Computed values

Task: estimate the transition-state theory on optB88-vdW//r²SCAN+rVV10 result for the reaction Ru(EtCp)* + H2 → RuH(EtCp)* + H* (with that H on an atom that held the fragment) on methylated amorphous SiO2 (a model of SiOCH), with 2.8 Si-CH3 and 1.4 OH per nm², carrying the product of O-H* + Ru(EtCp)(dmpd) → O-Ru(EtCp)* + Hdmpd (1.45 nm² surface unit cell, gas-phase pressure of 10 Pa) (remark: not checked against measurements; one patch of a glass that a learned potential made; the precursor's own reaction is doubtful; the product can fall back, so it assumes a further step that takes 1 s; the slab may have a lower form).
Answer: base-10 logarithm of the per-site net rate in s⁻¹ at 150 °C, assuming no competing reactions -17.8, base-10 logarithm of the per-site net rate in s⁻¹ at 250 °C, assuming no competing reactions -16.4, base-10 logarithm of the per-site net rate in s⁻¹ at 350 °C, assuming no competing reactions -15.4 and base-10 logarithm of the per-site net rate in s⁻¹ at 450 °C, assuming no competing reactions -14.7

Q: What does transition-state theory on optB88-vdW//r²SCAN+rVV10 give for the reaction HfCp2Me2 → C12H15Hf* + H* (by C-H scission; HfCp2Me2 = bis(cyclopentadienyl)dimethylhafnium) on bare Ru(0001) (1.01 nm² cell, gas at 10 Pa) (remark: r2SCAN+rVV10 missed its lab check on sticking probabilities; a lower path may exist; assumes that the H is carried off; with estimated vibrations)?
A: The base-10 logarithm of the per-site net rate in s⁻¹ at 150 °C, assuming no competing reactions is 4.1, the base-10 logarithm of the per-site net rate in s⁻¹ at 250 °C, assuming no competing reactions is 4.1, the base-10 logarithm of the per-site net rate in s⁻¹ at 350 °C, assuming no competing reactions is 4.1 and the base-10 logarithm of the per-site net rate in s⁻¹ at 450 °C, assuming no competing reactions is 4.0.

Q: What does transition-state theory on rev-vdW-DF2//r²SCAN+rVV10 give for the reaction Hf(NEtMe)4 → C12H31HfN4* + H* (by C-H scission; Hf(NEtMe)4 = tetrakis(ethylmethylamido)hafnium) at a full inhibitor layer of bis(dimethylamino)dimethylsilane (bound by SiMe2(NMe2)2 → SiC4H12N* + C2H6N*; 1.3 per nm²) on clean (110) surface of tungsten (1.48 nm² surface unit cell, gas-phase pressure of 10 Pa) (remark: not checked against measurements; a product has no bond to the surface, and might desorb; an unconfirmed saddle; assumes that the H is carried off; with estimated vibrations)?
A: The base-10 logarithm of the per-site net rate in s⁻¹ at 150 °C, assuming no competing reactions is -17.7, the base-10 logarithm of the per-site net rate in s⁻¹ at 250 °C, assuming no competing reactions is -15.7 and the base-10 logarithm of the per-site net rate in s⁻¹ at 350 °C, assuming no competing reactions is -14.3.

Q: What does transition-state theory on r²SCAN+rVV10 give for the reaction HBpin → C6H12BO2* + H* (by C-H scission, with the H going to the surface's N; HBpin = pinacolborane) on bare TiN(100) surface (1.16 nm² surface unit cell, gas-phase pressure of 10 Pa) (remark: this method missed its lab check on sticking probabilities; the product can fall back, so it assumes a further step that takes 1 s; with estimated vibrations)?
A: The base-10 logarithm of the per-site net rate in s⁻¹ at 150 °C, assuming no competing reactions is -13.1, the base-10 logarithm of the per-site net rate in s⁻¹ at 250 °C, assuming no competing reactions is -10.4, the base-10 logarithm of the per-site net rate in s⁻¹ at 350 °C, assuming no competing reactions is -9.0 and the base-10 logarithm of the per-site net rate in s⁻¹ at 450 °C, assuming no competing reactions is -9.3.

Q: What does transition-state theory on rev-vdW-DF2//r²SCAN+rVV10 give for the reaction MoCl5 → MoCl4* + Cl* at a full inhibitor layer of butylsilane (bound by SiH3(nBu) + H* → SiC4H11* + H2; 2.7 per nm²), less one molecule per cell, on amorphous Al2O3 with 7.2 OH per nm² (1.11 nm² cell, gas at 10 Pa) (remark: not checked against measurements; from a constrained structure, not a true saddle; in the adsorbed product the ligand only bridges to the surface; one patch of a glass that a learned potential made; the constraint may raise the top; the product can fall back, so it assumes a further step that takes 1 s; the slab has a lower form; with estimated vibrations)?
A: The base-10 logarithm of the per-site net rate in s⁻¹ at 250 °C, assuming no competing reactions is -5.8, the base-10 logarithm of the per-site net rate in s⁻¹ at 400 °C, assuming no competing reactions is -7.6 and the base-10 logarithm of the per-site net rate in s⁻¹ at 550 °C, assuming no competing reactions is -8.7.

Q: What does transition-state theory on r²SCAN+rVV10 give for the reaction [C4H10O3P]H* + Ru(EtCp)2 → [C4H10O3P]Ru(EtCp)* + EtCpH (Ru(EtCp)2 = bis(ethylcyclopentadienyl)ruthenium) at a full inhibitor layer of butylphosphonic acid (bound by BuPO3H2 + OH* → PC4H10O3* + H2O; 4.5 per nm²), less one molecule per cell, on hydroxylated m-ZrO2(-111) with 4.5 × 10¹⁴ bridging OH/cm² (1.33 nm² surface unit cell, gas-phase pressure of 10 Pa) (remark: not checked against measurements; from a constrained structure, not a true saddle; the reference layer relaxed to a lower form; with estimated vibrations)?
A: The base-10 logarithm of the per-site net rate in s⁻¹ at 150 °C, assuming no competing reactions is -26.0, the base-10 logarithm of the per-site net rate in s⁻¹ at 250 °C, assuming no competing reactions is -21.4 and the base-10 logarithm of the per-site net rate in s⁻¹ at 350 °C, assuming no competing reactions is -18.2.

Task: estimate the transition-state theory on r²SCAN+rVV10 result for the reaction [CHO2]* + HfCl4 → Cl* + [CHO2]HfCl3* at a full inhibitor layer of HCOOH (bound by HCOOH → CHO2* + ½ H2; 6.7 per nm²) on clean (111) surface of copper (1.48 nm² surface unit cell, gas-phase pressure of 10 Pa) (remark: not checked against measurements; the product can fall back, so it assumes a further step that takes 1 s; with estimated vibrations).
Answer: base-10 logarithm of the per-site net rate in s⁻¹ at 150 °C, assuming no competing reactions 4.1, base-10 logarithm of the per-site net rate in s⁻¹ at 250 °C, assuming no competing reactions 4.0 and base-10 logarithm of the per-site net rate in s⁻¹ at 350 °C, assuming no competing reactions 3.6

Q: What does transition-state theory on optB88-vdW//r²SCAN+rVV10 give for the reaction O-H* + Hf(NMe2)4 → O-Hf(NMe2)3* + HNMe2 (Hf(NMe2)4 = tetrakis(dimethylamido)hafnium) at a full inhibitor layer of butanethiol (bound by BuSH + OH* → C4H9S* + H2O; 3.3 per nm²), less one molecule per cell, on amorphous HfO2 with 6.7 OH per nm² (1.19 nm² cell, gas at 10 Pa) (remark: not checked against measurements; an unconfirmed saddle; one patch of a glass that a learned potential made; the separated products may be too high; with estimated vibrations)?
A: The base-10 logarithm of the per-site net rate in s⁻¹ at 150 °C, assuming no competing reactions is 4.1, the base-10 logarithm of the per-site net rate in s⁻¹ at 250 °C, assuming no competing reactions is 4.1 and the base-10 logarithm of the per-site net rate in s⁻¹ at 350 °C, assuming no competing reactions is 3.6.